DFT results

At the r2SCAN+rVV10//rev-vdW-DF2 level, the reaction Cu(P(CH3)3)(Cp)* → Cu(cyclo[CCHCHCHCH])(P(CH3)3)* + H* on Al-terminated θ-CuAl2(001) precovered with 16.4 H per nm² (1.83 nm² cell) (remark: the same calculation in rev-vdW-DF2 missed its lab check on clean surfaces' barriers; the surface itself rearranges; the layer rearranges into a higher form than its reference, and a lower one may exist; may include a further rebuilding of the surface) shows an ETS − EIS, with the adsorbed reactant as initial state of 1.42 eV, an ETS − E(gas-phase reactant) of 0.31 eV and a change in apparent activation energy relative to the clean surface, both measured from the gas phase of 1.10 eV.
According to rev-vdW-DF2, the elementary step CH3OH* + * → CH3* + OH* on Si-terminated Mo5Si3(110) (remark: this method missed its lab check; a structure isn't fully relaxed) has an ETS − EIS, with the adsorbed reactant as initial state of 0.93 eV and an ETS − E(gas-phase reactant) of 0.30 eV.
At the r2SCAN+rVV10//rev-vdW-DF2 level, the reaction CH3OH* → CH3O* + H* on Mo(321) precovered with 2.4 (Cp) per nm² (1.67 nm² cell) (remark: the same calculation in rev-vdW-DF2 missed its lab check on clean surfaces' barriers; the layer has a lower arrangement that the search missed) shows an ETS − EIS, with the adsorbed reactant as initial state of 0.28 eV and a reverse reaction barrier with respect to separately adsorbed products of 2.12 eV.
According to optB88-vdW//rev-vdW-DF2, the elementary step CHCHNCH* + * → CHCHN* + CH* on Al-terminated NiAl(100) (remark: the same calculation in rev-vdW-DF2 missed its lab check) has an ETS − EIS, with the adsorbed reactant as initial state of 0.60 eV.
According to RPBE//rev-vdW-DF2, the bond scission of adsorbed CH3CHCH2 that gives CH2CHCH2* and H* on platinum (111) has an ETS − EIS, with the adsorbed reactant as initial state of 0.98 eV and an ETS − E(gas-phase reactant) of 0.47 eV.
At the r2SCAN+rVV10//rev-vdW-DF2 level, the reaction RuO3(OH)* → RuO4* + H* on Ru(10-11) (remark: the same calculation in rev-vdW-DF2 missed its lab check; a bond is so stretched that an adsorbate may be little more than its pieces; the barrier may be far too high, as the path may not begin at the reactant's lowest pose) shows an ETS − EIS, with the adsorbed reactant as initial state of 1.28 eV.
At the RPBE//rev-vdW-DF2 level, the reaction Rh(EtCp)(cod)* → Rh(EtCp)* + cod* on Rh(211) precovered with 1.1 (EtCp) per nm² (1.78 nm² cell, cod: 1,5-cyclooctadiene) (remark: an adsorbate's ring lies on the surface, and has nearly left its metal; DFT didn't follow the whole path; the reactant is unbound in this method, so this means little) shows an ETS − EIS, with the adsorbed reactant as initial state of 1.01 eV.
At the rev-vdW-DF2 level, the reaction CH2C* → CHC* + H* on Ir(111) precovered with 3.9 N per nm² (1.03 nm² cell) (remark: this method missed its lab check on clean surfaces' barriers) shows an ETS − EIS, with the adsorbed reactant as initial state of 1.67 eV, a reverse reaction barrier with respect to separately adsorbed products of 0.82 eV and a change in apparent activation energy relative to the clean surface, both measured from the gas phase of 0.66 eV.
At the optB88-vdW//rev-vdW-DF2 level, dissociation of adsorbed SiCl4 into adsorbed SiCl3 and adsorbed Cl on Ni-terminated δ-Ni2Si(100), axes ordered b < a < c, at a SiCl precoverage of 3.8 nm⁻² (1.05 nm² cell) (remark: the same calculation in rev-vdW-DF2 missed its lab check on clean surfaces' barriers; the saddle is mainly another motion than the bond's breaking) shows an ETS − EIS, with the adsorbed reactant as initial state of 0.51 eV and a reverse reaction barrier with respect to separately adsorbed products of 1.46 eV.
According to optB88-vdW//rev-vdW-DF2, adsorbed CH2 → adsorbed CH + adsorbed H on η2-CuAl(001) with Al/Cu termination, lattice axes labelled so that b < c < a (remark: the same calculation in rev-vdW-DF2 missed its lab check) has an ETS − EIS, with the adsorbed reactant as initial state of 1.70 eV.
At the RPBE//rev-vdW-DF2 level, the elementary step WOCl4* → WOCl3* + Cl* on the Si termination of tetragonal WSi2(112) at 18.5 nm⁻² W precoverage (1.24 nm² cell) (remark: an adsorbed state may be short-lived; it may split as it lands; the layer is metastable; further bonds break past the saddle; the top lies below the separated reactants or products) shows an ETS − EIS, with the adsorbed reactant as initial state of -0.06 eV.
At the r2SCAN+rVV10//rev-vdW-DF2 level, the surface reaction CH2OH_ads → CH2_ads + OH_ads at the Al/Ru-terminated (110) surface of RuAl (remark: the same calculation in rev-vdW-DF2 missed its lab check; the slab's lower magnetic state isn't used) shows an ETS − EIS, with the adsorbed reactant as initial state of 0.18 eV.
According to RPBE//rev-vdW-DF2, Ta(CH3O)3(NH2)* → Ta(CH3O)2(NH2)* + CH3O* on TaN(10-11) (ε phase, N-term.) has an ETS − EIS, with the adsorbed reactant as initial state of 0.80 eV.
According to RPBE//rev-vdW-DF2, Si3H8* → SiH3SiH2SiH2* + H* over Si-terminated CoSi2(111) in the presence of 3.6 CO per nm² (1.12 nm² cell) (remark: the reactant is unbound in this method, so this means little) has an ETS − EIS, with the adsorbed reactant as initial state of 0.89 eV.
According to r2SCAN+rVV10//rev-vdW-DF2, the reaction Ir(cyclo[CCH2CH2CHCHCH2CH2CH])(EtCp)* → Ir(EtCp)* + cyclo[CCH2CH2CHCHCH2CH2CH]* on Si-terminated IrSi(011) (axes b < a < c) (remark: the same calculation in rev-vdW-DF2 missed its lab check; the barrier may be far too high, as the path may not begin at the reactant's lowest pose) has an ETS − EIS, with the adsorbed reactant as initial state of 1.50 eV.
At the r2SCAN+rVV10//rev-vdW-DF2 level, the reaction HfCp2NCl* → HfCp2Cl* + N* on Hf/N-terminated HfN(100) (remark: the same calculation in rev-vdW-DF2 missed its lab check; only an estimate, as no saddle converged) shows an ETS − EIS, with the adsorbed reactant as initial state of 2.54 eV.